Relaxed structures from a DFT study of these cases:
- N on Si's site with added H near the interface of SiO2 on Si0.75Ge0.25(001) strained to Si
- N on Si's site near the interface of SiO2 on Si0.75Ge0.25(001) strained to Si

They can include metastable forms and reference structures, such as a clean host or a free molecule. Learned potentials proposed many of the starting structures, and made any amorphous part.

A periodic cell (Ge20H6NO69Si112, charge +1), relaxed in r2SCAN:
208
Lattice="10.8886 0 0 0 10.8886 0 0.5327 0.1803 30.2467" pbc="T T T"
O 2.823 8.222 0.144
O 8.324 2.742 0.251
Si 4.423 4.13 0.644
Si 1.662 7.133 0.59
Si 3.945 9.345 0.615
Si 1.296 1.296 0.688
Si 9.163 9.128 0.749
Si 7.257 1.59 0.762
Si 9.443 3.803 0.845
Si 7.47 7.403 0.758
Si 2.82 5.436 1.83
Si 5.593 8.23 1.931
Si 2.838 0.066 1.962
Si 8.331 5.553 1.975
Si 0.113 8.233 1.973
Si 5.699 2.794 2.064
Si 8.305 10.877 2.088
Si 0.052 2.614 2.165
Si 4.211 6.8 3.244
Si 4.226 1.429 3.318
Si 1.509 4.088 3.297
Si 1.484 9.585 3.343
Si 7.011 4.181 3.402
Si 9.716 6.836 3.376
Si 6.867 9.579 3.398
Si 9.619 1.302 3.517
Si 2.885 8.199 4.644
Si 2.889 2.791 4.697
Ge 0.159 5.433 4.745
Ge 5.54 5.479 4.737
Si 8.317 8.225 4.706
Ge 5.521 0.05 4.777
Si 8.324 2.787 4.776
Ge 0.133 10.851 4.837
Ge 1.532 1.429 6.133
Si 4.201 4.108 6.149
Ge 1.552 6.856 6.118
Ge 6.956 6.879 6.127
Si 4.17 9.529 6.126
Ge 6.94 1.44 6.165
Si 9.678 4.092 6.165
Si 9.628 9.512 6.199
Si 0.144 2.759 7.538
Si 5.566 2.792 7.541
Si 2.884 5.475 7.537
Si 8.324 5.478 7.493
Si 0.148 8.185 7.529
Si 5.557 8.227 7.515
Si 2.859 10.907 7.509
Si 8.292 10.921 7.545
Si 4.191 1.412 8.851
Si 9.654 1.409 8.892
Si 1.517 4.102 8.884
Si 6.969 4.143 8.869
Si 9.662 6.837 8.865
Si 4.226 6.864 8.9
Si 1.528 9.541 8.887
Si 6.912 9.567 8.896
Si 2.89 2.766 10.249
Si 8.334 2.823 10.246
Si 8.296 8.194 10.215
Ge 5.601 5.488 10.282
Ge 11.019 5.461 10.252
Si 2.911 8.233 10.3
Ge 5.496 10.927 10.274
Ge 11.003 10.874 10.253
Ge 1.544 1.362 11.631
Ge 6.888 1.496 11.594
Si 4.225 4.116 11.648
Si 9.622 9.49 11.624
Si 9.665 4.144 11.687
Ge 1.533 6.838 11.665
Ge 6.996 6.875 11.722
Si 4.219 9.573 11.777
Si 11.095 2.789 12.949
Si 8.28 10.96 12.858
Si 2.968 5.508 13.043
Si 10.946 8.122 13.023
Si 5.55 2.82 13.078
Si 8.346 5.491 13.135
Si 5.703 8.287 13.154
Si 2.77 10.863 13.151
Si 9.606 1.458 14.136
Si 1.596 4.093 14.307
Si 4.175 1.411 14.383
Si 4.268 6.951 14.433
Si 6.923 4.19 14.459
Si 1.287 9.444 14.459
Si 7.043 9.832 14.471
Si 9.685 6.843 14.575
Si 10.366 10.632 15.489
Si 8.291 2.686 15.609
Si 2.932 2.813 15.768
Ge 11.122 5.326 15.791
Si 2.729 8.118 15.813
Ge 5.722 5.711 15.883
Ge 5.455 10.944 15.859
N 8.643 9.813 15.967
Si 8.845 8.076 16.517
O 10.921 0.268 16.917
O 2.048 1.959 16.878
Si 10.017 3.534 16.896
Si 7.24 1.097 16.972
Si 4.197 4.354 17.028
Si 3.959 9.572 17.137
Si 1.856 6.374 17.189
O 8.232 10.59 17.161
Si 0.528 1.741 17.418
Ge 6.946 7.101 17.599
O 3.045 5.349 17.659
O 10.002 8.186 17.68
H 3.072 10.524 17.862
O 5.059 3.591 18.178
H 9.588 3.918 18.247
O 6.982 1.78 18.436
O 1.166 6.842 18.582
Si 5.356 8.54 18.679
O 0.461 1.639 19.009
Si 10.574 7.348 18.972
Si 6.335 3.145 19.069
O 7.479 4.293 19.152
O 9.564 6.097 19.212
Si 7.965 5.824 19.422
O 5.933 9.822 19.533
O 4.691 7.512 19.773
O 10.751 8.239 20.285
Si 10.86 1.301 20.496
O 5.772 2.896 20.539
O 9.24 1.18 20.708
O 0.581 10.736 20.89
O 7.733 6.198 20.983
Si 5.577 10.363 21.036
O 4.509 0.681 21.082
O 3.172 2.909 21.233
O 0.519 2.518 21.367
Si 4.525 7.602 21.397
Si 10.769 9.377 21.427
Si 4.62 2.252 21.475
O 3.005 7.183 21.745
O 6.94 10.949 21.654
Si 8.52 0.248 21.845
O 1.54 4.888 21.814
O 4.916 9.117 21.836
O 9.215 9.676 21.782
Si 1.78 3.277 22.007
O 5.508 6.598 22.176
Si 6.997 6.035 22.425
Si 2.329 6.022 22.653
O 0.672 8.932 22.746
O 6.958 4.475 22.858
O 5.15 2.497 22.985
O 8.783 0.908 23.286
O 3.514 5.215 23.396
O 1.784 2.746 23.523
O 7.694 6.909 23.596
Si 6.176 3.43 23.829
O 1.386 6.676 23.784
Si 0.629 8.067 24.108
H 2.222 3.234 24.228
O 9.999 7.749 24.492
O 7.19 2.486 24.645
Si 8.122 1.171 24.732
O 5.36 4.293 24.927
Si 3.971 5.104 24.933
Si 8.569 7.19 24.935
O 7.236 10.758 25.154
O 1.338 8.846 25.316
O 4.14 6.574 25.55
O 2.783 4.239 25.622
O 8.739 5.785 25.733
O 9.341 1.461 25.75
O 7.915 8.31 25.915
O 5.415 8.876 26.001
H 2.87 10.675 26.122
Si 6.891 9.543 26.175
O 0.748 2.746 26.443
Si 2.113 9.506 26.577
Si 4.515 7.69 26.66
Si 10.144 2.264 26.894
Si 2.036 3.599 26.905
Si 8.952 5.201 27.229
O 3.147 8.386 27.183
O 9.314 3.618 27.252
O 3.109 2.632 27.628
O 5.258 4.204 27.67
O 1.035 9.978 27.695
O 6.956 10.201 27.664
O 5.337 6.889 27.82
O 1.647 4.83 27.865
O 10.169 6.044 27.925
O 5.398 1.485 27.956
O 7.573 5.428 28.037
O 10.328 1.218 28.123
Si 4.578 2.846 28.263
Si 5.995 5.498 28.343
Si 6.167 0.264 28.712
Si 0.568 5.578 28.8
Si 11.031 10.789 28.771
O 9.939 9.773 29.421
O 1.348 6.799 29.519
O 5.1 10.233 29.52
H 7.727 7.345 29.57
O 7.221 0.963 29.711
O 4.461 3.122 29.859
O 10.915 4.505 29.87
O 1.033 0.356 30.041
H 2.359 2.467 29.997
O 5.779 5.394 29.955

A periodic cell (Ge20H6NO69Si112, charge +1), relaxed in r2SCAN:
208
Lattice="10.8886 0 0 0 10.8886 0 0.5327 0.1803 30.2467" pbc="T T T"
O 2.822 8.233 0.138
O 8.332 2.749 0.246
Si 4.418 4.135 0.632
Si 1.661 7.138 0.57
Si 3.945 9.354 0.605
Si 1.286 1.318 0.692
Si 9.155 9.13 0.739
Si 7.262 1.597 0.75
Si 9.444 3.818 0.835
Si 7.464 7.408 0.751
Si 2.821 5.448 1.819
Si 2.839 0.081 1.946
Si 5.59 8.241 1.923
Si 5.701 2.802 2.049
Si 8.33 5.564 1.969
Si 0.112 8.24 1.954
Si 8.308 10.884 2.079
Si 0.058 2.646 2.165
Si 4.213 6.81 3.231
Si 4.228 1.441 3.305
Si 1.514 4.112 3.296
Si 1.487 9.593 3.321
Si 7.013 4.186 3.389
Si 9.718 6.852 3.365
Si 6.865 9.59 3.387
Si 9.626 1.313 3.502
Si 2.888 8.21 4.628
Si 2.895 2.805 4.686
Ge 0.159 5.453 4.74
Ge 5.546 5.49 4.723
Si 8.318 8.24 4.694
Ge 5.524 0.065 4.765
Si 8.329 2.795 4.764
Ge 0.141 10.858 4.818
Ge 1.536 1.439 6.115
Si 4.204 4.124 6.136
Ge 1.553 6.877 6.107
Ge 6.967 6.883 6.113
Si 4.175 9.539 6.108
Ge 6.943 1.453 6.153
Si 9.683 4.102 6.152
Si 9.628 9.534 6.184
Si 8.315 0.071 7.539
Si 0.157 2.777 7.524
Si 5.567 2.804 7.528
Si 2.889 5.495 7.524
Si 8.324 5.473 7.491
Si 5.576 8.244 7.491
Si 11.017 8.19 7.511
Si 2.859 10.913 7.491
Si 4.191 1.422 8.829
Si 1.492 9.567 8.85
Si 9.659 1.469 8.905
Si 1.532 4.112 8.871
Si 6.962 4.143 8.874
Si 9.672 6.819 8.86
Si 4.245 6.883 8.87
Si 6.951 9.576 8.862
Ge 5.548 0.063 10.217
Si 2.901 2.78 10.241
Si 2.881 8.245 10.216
Si 8.312 8.188 10.194
Ge 11.002 10.918 10.245
Si 8.351 2.884 10.302
Ge 11.02 5.434 10.262
Ge 5.598 5.494 10.273
Ge 1.516 1.435 11.633
Ge 6.886 1.52 11.603
Ge 1.573 6.819 11.607
Si 9.631 9.502 11.585
Si 4.173 9.632 11.625
Si 4.232 4.121 11.654
Ge 7.008 6.869 11.701
Si 9.65 4.231 11.802
Si 11.08 8.198 12.921
Si 8.228 10.883 12.866
Si 11.008 2.746 13.029
Si 2.925 5.463 13.048
Si 5.513 8.217 12.961
Si 2.89 0.098 13.056
Si 5.62 2.894 13.105
Si 8.4 5.703 13.29
Si 9.594 1.257 14.205
Si 6.636 9.816 14.153
Si 1.554 9.487 14.274
Si 4.223 1.514 14.4
Si 1.495 4.128 14.353
Si 4.277 6.873 14.408
Si 7.032 4.202 14.533
Si 9.838 7.275 14.682
Si 10.585 10.31 15.358
N 9.546 8.838 15.635
Si 8.329 2.562 15.673
Si 2.775 8.097 15.723
Si 2.909 2.882 15.799
Ge 11.025 5.424 15.847
Ge 5.783 5.749 15.92
Ge 5.451 10.939 15.877
O 10.978 0.134 16.782
O 2.069 1.911 16.845
Si 10.049 3.483 16.919
Si 7.274 0.987 17.093
Si 4.15 4.473 17.09
Si 3.915 9.557 17.103
Si 1.785 6.481 17.176
Si 8.687 8.949 17.169
Si 0.541 1.608 17.338
O 8.167 10.511 17.378
Ge 6.995 7.252 17.612
O 2.99 5.485 17.697
H 2.977 10.484 17.79
O 4.984 3.703 18.256
H 9.638 3.811 18.297
O 6.878 1.835 18.439
O 9.736 8.661 18.391
O 1.057 7.145 18.468
Si 5.288 8.532 18.672
O 0.449 1.419 18.923
Si 6.305 3.227 19.072
O 7.46 4.375 19.085
O 9.592 6.16 19.222
Si 10.539 7.491 19.193
Si 7.98 5.895 19.402
O 5.869 9.828 19.509
O 4.608 7.524 19.772
Si 10.908 1.202 20.449
O 5.81 2.972 20.569
O 9.292 1.099 20.694
O 10.925 8.038 20.657
O 0.645 10.667 20.93
O 7.731 6.222 20.977
Si 5.585 10.359 21.026
O 4.57 0.719 21.094
O 0.586 2.485 21.217
O 3.215 2.933 21.236
Si 4.488 7.615 21.395
Si 4.665 2.288 21.487
Si 10.866 9.351 21.604
O 6.991 10.861 21.615
Si 8.558 0.207 21.85
O 1.538 4.883 21.765
O 2.972 7.208 21.767
O 4.898 9.127 21.831
Si 1.784 3.27 21.943
O 9.294 9.653 21.882
O 5.482 6.596 22.143
Si 6.977 6.054 22.409
Si 2.296 6.018 22.633
O 6.966 4.498 22.859
O 5.175 2.514 23.006
O 0.754 9.076 22.983
O 8.749 0.949 23.264
O 3.488 5.224 23.386
O 1.714 2.746 23.462
O 7.635 6.935 23.599
Si 6.19 3.463 23.843
O 1.335 6.647 23.76
H 2.162 3.219 24.171
Si 0.62 8.027 24.202
O 9.965 7.71 24.453
Si 8.113 1.192 24.723
O 7.2 2.525 24.675
O 5.358 4.339 24.921
Si 3.951 5.12 24.92
Si 8.534 7.189 24.925
O 7.224 10.779 25.141
O 1.272 8.632 25.532
O 2.776 4.229 25.599
O 4.094 6.588 25.559
O 9.348 1.45 25.734
O 8.688 5.785 25.732
O 7.924 8.331 25.91
O 5.423 8.873 25.974
H 2.803 10.587 26.032
Si 6.889 9.556 26.157
O 0.757 2.73 26.426
Si 2.115 9.447 26.645
Si 4.538 7.69 26.66
Si 10.152 2.255 26.875
Si 2.042 3.59 26.886
O 9.329 3.612 27.227
Si 8.956 5.193 27.215
O 3.214 8.402 27.265
O 3.119 2.628 27.608
O 5.274 4.199 27.664
O 6.954 10.206 27.65
O 5.395 6.88 27.786
O 1.105 10 27.787
O 1.654 4.814 27.857
O 10.185 6.041 27.886
O 5.403 1.489 27.954
O 10.334 1.212 28.11
O 7.601 5.394 28.07
Si 4.581 2.847 28.254
Si 6.018 5.487 28.337
Si 6.174 0.268 28.703
Si 0.575 5.58 28.776
Si 11.024 10.8 28.798
O 9.922 9.77 29.409
O 1.357 6.802 29.493
O 5.11 10.238 29.515
H 7.724 7.344 29.564
O 7.233 0.967 29.699
O 4.447 3.129 29.849
O 10.909 4.524 29.858
O 5.771 5.401 29.946
H 2.337 2.451 29.955
O 0.954 0.381 30.111

A periodic cell (Ge20H6NO69Si112, charge +1), relaxed in r2SCAN:
208
Lattice="10.8886 0 0 0 10.8886 0 0.5327 0.1803 30.2467" pbc="T T T"
O 2.84 8.21 0.134
O 8.351 2.729 0.239
Si 4.43 4.129 0.639
Si 1.675 7.121 0.57
Si 3.957 9.336 0.606
Si 1.299 1.295 0.691
Si 7.274 1.585 0.746
Si 7.481 7.387 0.74
Si 9.168 9.114 0.73
Si 9.466 3.795 0.826
Si 2.833 5.433 1.823
Si 2.85 0.055 1.947
Si 0.126 8.222 1.947
Si 5.611 8.22 1.916
Si 5.717 2.787 2.046
Si 8.35 5.54 1.954
Si 8.322 10.867 2.068
Si 0.076 2.625 2.163
Si 4.234 6.79 3.228
Si 4.248 1.415 3.296
Si 1.534 4.087 3.293
Si 1.502 9.567 3.32
Si 7.035 4.165 3.383
Si 9.738 6.82 3.351
Si 6.891 9.566 3.379
Si 9.642 1.289 3.493
Si 2.909 8.186 4.624
Si 2.916 2.777 4.678
Ge 0.18 5.426 4.731
Ge 5.568 5.466 4.715
Si 8.345 8.208 4.682
Ge 5.546 0.036 4.755
Si 8.347 2.767 4.757
Ge 0.155 10.835 4.811
Ge 1.56 1.407 6.103
Ge 6.968 1.416 6.146
Si 4.234 4.089 6.126
Si 9.705 4.073 6.141
Ge 1.582 6.843 6.098
Ge 6.987 6.862 6.101
Si 4.199 9.514 6.101
Si 9.665 9.488 6.175
Si 0.172 2.736 7.509
Si 5.592 2.769 7.521
Si 2.916 5.459 7.511
Si 8.352 5.459 7.467
Si 0.192 8.172 7.514
Si 5.59 8.21 7.487
Si 2.891 10.894 7.48
Si 8.325 10.887 7.517
Si 4.217 1.39 8.83
Si 1.557 4.071 8.849
Si 7.001 4.12 8.838
Si 9.7 6.815 8.83
Si 9.695 1.372 8.856
Si 4.268 6.837 8.87
Si 1.586 9.523 8.869
Si 6.945 9.541 8.873
Si 2.92 2.746 10.236
Si 8.354 2.774 10.196
Ge 11.055 5.431 10.213
Si 8.332 8.154 10.183
Ge 5.531 10.908 10.239
Ge 11.058 10.859 10.226
Ge 5.626 5.454 10.256
Si 2.994 8.232 10.28
Ge 1.596 1.335 11.627
Ge 6.903 1.481 11.568
Si 4.266 4.079 11.644
Si 9.728 4.06 11.616
Ge 1.624 6.783 11.588
Si 9.652 9.479 11.562
Ge 7.029 6.827 11.686
Si 4.328 9.541 11.781
Si 8.304 10.958 12.789
Si 11.03 8.114 12.913
Si 0.238 2.752 12.954
Si 3.023 5.492 13.036
Si 5.583 2.795 13.096
Si 8.323 5.342 13.054
Si 2.864 10.851 13.122
Si 5.842 8.28 13.168
Si 9.615 1.415 14.105
Si 9.936 6.522 14.192
Si 1.646 4.067 14.291
Si 4.258 1.371 14.432
Si 4.362 6.935 14.393
Si 1.367 9.436 14.361
Si 6.965 4.104 14.544
Si 7.347 9.733 14.517
Si 10.345 10.477 15.316
N 8.861 9.452 15.528
Si 8.295 2.524 15.699
Si 2.782 8.116 15.695
Si 2.963 2.794 15.803
Ge 11.1 5.282 15.811
Ge 5.597 10.858 15.849
Ge 5.783 5.748 15.925
O 10.833 0.187 16.764
O 2.013 1.89 16.813
Si 10.013 3.468 16.916
Si 4.142 4.46 17.082
Si 1.797 6.498 17.097
Si 3.935 9.588 17.058
Si 7.206 1.023 17.239
Si 8.503 9.128 17.215
Si 0.491 1.616 17.341
O 2.955 5.466 17.626
H 3.013 10.593 17.649
Ge 6.913 7.32 17.655
O 8.042 10.605 17.804
O 9.813 8.653 18.062
O 4.917 3.803 18.345
H 9.634 3.911 18.272
O 1.042 7.108 18.392
O 6.808 1.964 18.502
Si 5.188 8.565 18.711
O 0.445 1.403 18.923
Si 10.522 7.557 19.044
Si 6.248 3.343 19.143
O 7.418 4.471 19.123
O 9.542 6.261 19.183
Si 7.942 5.992 19.422
O 5.756 9.874 19.533
O 4.528 7.569 19.831
Si 10.884 1.271 20.455
O 10.892 8.202 20.467
O 5.769 3.074 20.641
O 9.269 1.162 20.696
O 7.731 6.297 21.006
O 0.634 10.768 21.001
O 4.541 0.786 21.137
Si 5.539 10.414 21.052
O 0.544 2.596 21.162
O 3.176 2.985 21.279
Si 4.629 2.353 21.536
Si 4.465 7.671 21.457
Si 10.837 9.405 21.547
O 6.966 10.913 21.594
Si 8.534 0.248 21.835
O 1.517 4.957 21.776
O 9.264 9.69 21.837
Si 1.733 3.34 21.943
O 2.957 7.271 21.86
O 4.88 9.185 21.885
O 5.478 6.65 22.181
Si 6.975 6.104 22.434
Si 2.286 6.052 22.684
O 6.964 4.543 22.875
O 0.717 9.014 22.896
O 5.144 2.567 23.056
O 8.731 0.957 23.265
O 3.478 5.23 23.404
O 1.603 2.804 23.455
O 7.651 6.974 23.619
O 1.323 6.652 23.827
Si 6.193 3.506 23.864
H 2.099 3.223 24.167
Si 0.618 8.06 24.192
O 9.971 7.771 24.511
Si 8.097 1.203 24.724
O 7.201 2.549 24.677
O 5.38 4.393 24.946
Si 3.946 5.123 24.938
Si 8.541 7.219 24.952
O 7.2 10.791 25.139
O 1.319 8.754 25.451
O 2.793 4.191 25.599
O 4.051 6.592 25.581
O 9.331 1.45 25.74
O 8.707 5.806 25.739
O 7.91 8.346 25.936
O 5.407 8.874 25.973
H 2.854 10.655 26.091
Si 6.87 9.568 26.159
O 0.75 2.717 26.423
Si 2.13 9.502 26.632
Si 4.516 7.699 26.668
Si 10.141 2.256 26.876
Si 2.032 3.58 26.884
O 9.327 3.621 27.224
Si 8.948 5.2 27.221
O 3.194 8.425 27.26
O 3.094 2.627 27.639
O 6.938 10.217 27.649
O 5.242 4.204 27.67
O 1.634 4.83 27.817
O 5.37 6.886 27.795
O 1.085 10.018 27.758
O 10.163 6.044 27.922
O 5.387 1.492 27.958
O 7.577 5.393 28.049
O 10.317 1.22 28.118
Si 4.564 2.848 28.267
Si 5.999 5.49 28.335
Si 6.163 0.273 28.705
Si 0.574 5.572 28.775
Si 11.017 10.803 28.79
O 9.926 9.761 29.4
O 1.368 6.784 29.497
O 5.107 10.236 29.518
H 7.739 7.329 29.552
O 7.23 0.968 29.695
O 10.938 4.491 29.849
O 4.452 3.123 29.863
O 5.774 5.398 29.947
H 2.36 2.428 29.962
O 0.958 0.371 30.1

A periodic cell (Ge20H6NO69Si112, net moment 1 μB), relaxed in r2SCAN:
208
Lattice="10.8886 0 0 0 10.8886 0 0.5327 0.1803 30.2467" pbc="T T T"
O 2.861 8.191 0.131
O 8.373 2.706 0.238
Si 4.456 4.115 0.64
Si 1.697 7.104 0.578
Si 3.974 9.319 0.611
Si 1.315 1.288 0.697
Si 7.501 7.371 0.734
Si 9.189 9.096 0.724
Si 7.294 1.567 0.756
Si 9.482 3.776 0.832
Si 2.857 5.414 1.823
Si 2.864 0.038 1.945
Si 8.364 5.522 1.95
Si 0.146 8.206 1.945
Si 5.632 8.202 1.914
Si 5.737 2.771 2.047
Si 8.348 10.843 2.068
Si 0.094 2.611 2.169
Si 4.259 6.769 3.229
Si 4.267 1.395 3.292
Si 1.559 4.067 3.296
Si 9.759 6.798 3.341
Si 1.522 9.548 3.321
Si 7.056 4.145 3.385
Si 6.921 9.538 3.379
Si 9.666 1.265 3.496
Si 2.931 8.165 4.619
Si 2.938 2.753 4.678
Ge 0.198 5.41 4.723
Ge 5.588 5.441 4.719
Si 8.369 8.171 4.682
Ge 5.576 10.906 4.741
Si 8.368 2.743 4.753
Ge 0.18 10.812 4.816
Ge 1.59 1.381 6.109
Ge 6.986 1.397 6.145
Si 9.729 4.049 6.13
Si 4.252 4.064 6.129
Ge 1.598 6.822 6.091
Ge 7.021 6.819 6.111
Si 4.242 9.486 6.083
Si 9.686 9.454 6.166
Si 0.196 2.721 7.496
Si 5.611 2.746 7.527
Si 2.925 5.435 7.501
Si 8.375 5.4 7.486
Si 0.212 8.145 7.513
Si 5.622 8.178 7.475
Si 2.947 10.864 7.463
Si 8.343 10.854 7.497
Si 9.707 1.347 8.815
Si 4.247 1.364 8.843
Si 1.569 4.055 8.849
Si 4.285 6.816 8.846
Si 9.72 6.775 8.829
Si 1.646 9.493 8.836
Si 7.018 4.061 8.879
Si 6.969 9.513 8.865
Ge 0.246 10.874 10.13
Si 2.939 2.731 10.23
Si 8.361 2.663 10.227
Ge 0.184 5.401 10.223
Ge 5.621 5.436 10.246
Si 8.354 8.127 10.169
Si 3.031 8.198 10.272
Ge 5.559 10.871 10.25
Si 9.791 9.459 11.428
Ge 1.592 1.341 11.614
Si 9.703 4.009 11.585
Ge 1.664 6.764 11.582
Ge 6.964 1.32 11.675
Si 4.289 4.042 11.653
Ge 7.001 6.829 11.677
Si 4.343 9.525 11.798
Si 11.067 8.087 12.837
Si 8.435 10.711 12.818
Si 11.094 2.735 12.947
Si 8.318 5.305 12.958
Si 3.023 5.453 13.039
Si 5.599 2.736 13.104
Si 2.845 10.844 13.097
Si 5.854 8.303 13.246
Si 9.611 1.35 14.102
Si 9.537 6.865 14.132
Si 1.501 4.162 14.301
Si 8.107 8.883 14.338
Si 1.344 9.445 14.331
Si 4.159 1.412 14.427
Si 4.336 6.939 14.398
Si 6.955 4.117 14.5
Si 10.44 10.551 15.428
Si 8.256 2.504 15.637
Ge 10.887 5.462 15.689
Si 2.731 8.125 15.678
N 9.029 9.514 15.734
Si 2.886 2.904 15.771
Ge 5.774 5.77 15.921
Ge 5.297 10.95 16.013
Si 9.941 3.557 16.838
O 10.921 0.29 16.858
O 2.025 2.034 16.889
Si 1.652 6.536 17.032
Si 4.07 4.54 17.059
Si 7.118 1.07 17.19
Si 3.716 9.586 17.183
Si 8.491 9.237 17.346
Si 0.492 1.772 17.377
O 2.829 5.508 17.559
Ge 6.887 7.397 17.629
H 2.671 10.397 17.869
O 7.955 10.707 17.862
H 9.464 3.956 18.178
O 0.944 7.187 18.346
O 6.709 2.067 18.416
O 4.791 3.901 18.372
O 9.702 8.795 18.351
Si 5.125 8.566 18.713
O 0.402 1.624 18.971
Si 6.145 3.411 19.111
O 7.311 4.544 19.133
Si 10.471 7.58 19.117
O 9.487 6.283 19.197
Si 7.874 6.054 19.41
O 5.694 9.873 19.548
O 4.559 7.526 19.854
Si 10.839 1.286 20.465
O 5.703 3.077 20.614
O 10.923 8.105 20.576
O 9.224 1.148 20.696
O 0.592 10.736 20.888
O 7.68 6.357 21.005
Si 5.502 10.396 21.069
O 4.519 0.777 21.18
O 0.483 2.523 21.328
O 3.125 2.954 21.312
Si 4.596 2.352 21.538
Si 4.448 7.647 21.47
Si 10.838 9.398 21.543
O 6.941 10.866 21.613
Si 8.508 0.221 21.832
O 1.468 4.918 21.826
O 2.932 7.236 21.838
O 9.263 9.676 21.836
O 4.835 9.168 21.902
Si 1.7 3.304 22.018
O 5.448 6.647 22.245
Si 6.961 6.12 22.439
Si 2.249 6.042 22.685
O 6.977 4.55 22.859
O 0.733 9.103 22.918
O 5.136 2.589 23.048
O 8.713 0.936 23.261
O 3.441 5.231 23.421
O 1.638 2.796 23.544
O 7.652 6.976 23.629
Si 6.197 3.519 23.846
O 1.293 6.688 23.808
H 2.158 3.238 24.223
Si 0.618 8.108 24.181
O 9.964 7.832 24.491
Si 8.093 1.206 24.719
O 7.197 2.553 24.665
O 5.392 4.42 24.927
Si 3.951 5.134 24.939
Si 8.556 7.237 24.945
O 7.198 10.8 25.157
O 1.327 8.76 25.46
O 2.823 4.19 25.626
O 4.051 6.604 25.58
O 9.336 1.463 25.724
O 8.76 5.826 25.73
O 7.915 8.346 25.943
O 5.414 8.876 25.986
H 2.877 10.653 26.09
Si 6.878 9.569 26.169
O 0.766 2.709 26.434
Si 2.144 9.508 26.636
Si 4.521 7.7 26.675
Si 10.149 2.256 26.869
Si 2.049 3.569 26.898
O 9.342 3.626 27.21
Si 8.971 5.208 27.211
O 3.201 8.427 27.268
O 3.11 2.61 27.646
O 5.259 4.189 27.662
O 6.957 10.206 27.661
O 1.649 4.819 27.827
O 5.37 6.874 27.795
O 1.101 10.034 27.755
O 10.18 6.04 27.933
O 5.406 1.478 27.955
O 7.587 5.398 28.017
O 10.309 1.212 28.105
Si 4.584 2.834 28.267
Si 6.012 5.479 28.327
Si 6.178 0.262 28.715
Si 0.588 5.559 28.787
Si 11.021 10.806 28.788
O 9.943 9.751 29.392
O 1.385 6.77 29.503
H 7.759 7.314 29.545
O 5.118 10.224 29.518
O 7.243 0.957 29.701
O 10.95 4.471 29.848
O 4.478 3.11 29.86
O 5.801 5.379 29.938
H 2.385 2.421 29.972
O 0.959 0.384 30.093
